r²SCAN run on Ni3Si (Pm-3m), Ta migration by the interstitial mechanism finished: Bader atomic charge of tantalum in the transition-state configuration = 1.28 e, Ta magnetic moment at the saddle point = 0 Bohr magnetons, transition-state relaxation volume = 32.0 Å^3, shortest Ta-Ni interatomic distance at the saddle point = 2.19 Å, shortest Ta-Si interatomic distance at the saddle point = 2.36 Å
r²SCAN run on hexagonal tungsten carbide (P-6m2, hexagonal), migration of the tantalum interstitial finished: Bader charge on Ta in the most stable configuration = 1.76 e, μ(Ta) in the lowest-energy state = 0 Bohr magnetons, ΔV_rel (ground state) = 22.0 Å^3, minimum Ta-C distance in the ground state = 2.21 Å, minimum Ta-W distance in the ground state = 2.83 Å
r2SCAN on r2SCAN+rVV10 geometries run on clean (110) surface of tantalum, surface Ta atom (bonded to H and 10 Ta; level with the adsorbate-free surface's top heavy atom; one of 2 alike) beside reacted AlMe2(OiPr) (split into C5H12AlO (on Ta) and H (on Ta)), at a coverage of 0.81/nm² (remark: other products may be lower) finished: ground-state QTAIM charge of Ta = 0.05 e, q_Bader(Ta) with the core hole (hole charge included) = -0.65 e, spread of the Ta 4f7/2 initial-state shifts across like atoms (highest minus lowest) = 0.19 eV
r2SCAN on r2SCAN+rVV10 geometries run on bare cubic TaN(100), distorted, surface Ta atom (bonded to 5 N, and to Sn of the adsorbate; 0.6 Å below the adsorbate-free surface's top heavy atom) beside reacted SnCl4 (split into Cl2Sn (on Ta) and 2 × Cl (on Ta)), coverage 0.65 per nm² (remark: the thin slab distorts; the surface is metastable, as it has a lower form; other products may be lower) finished: ground-state QTAIM charge of Ta = 1.66 e, q_Bader(Ta) with the core hole (hole charge included) = 1.12 e